First-principles data

α-cristobalite SiO2(101) with 4.9 single silanols per nm², band of the symmetric C-H stretch of CH3 bonded to C (one mode per cell) at the reacting site before the step O-Ru(EtCp)* + N2H4 → O-Ru(NHNH2)* + EtCpH (earlier: Ru(EtCp)(dmpd) binds at O-H and loses dmpd as Hdmpd; dmpd = 2,4-dimethylpentadienyl), 1.6 nm² cell
functional: DFT (PBEsol)
remark: such values missed their lab check in r2SCAN+rVV10; another conformer than in r2SCAN+rVV10
harmonic frequency: 2952 cm^-1